Calculated properties

rearranged form of amorphous InGaZnO4 with OH, then modified (OH replaced by Cl: 6.9 per nm²), recoil ejection of ZnCl from the surface, kick along the outward normal to the group ZnCl as a whole with ligands that it shared with its neighbours, which has 3 Zn-O, 1 Zn-Cl and 2 Cl-Zn bonds to the surface and whose Zn lies 1.70 Å below the highest atom, 1.16 nm² cell at 0 K, one trajectory after a recoil of 13.2 eV by r²SCAN molecular dynamics (remark: a learned potential made the glass) → force pulling the ZnCl back (at 87.88 fs) 2.20 eV/Å, force pulling the ZnCl back (at 104.1 fs) 2.17 eV/Å, force pulling the ZnCl back (at 122.69 fs) 1.91 eV/Å, force pulling the ZnCl back (at 147.45 fs) 1.79 eV/Å, force pulling the ZnCl back (at 174.27 fs) 0.88 eV/Å, force pulling the ZnCl back (at 208.25 fs) 0.32 eV/Å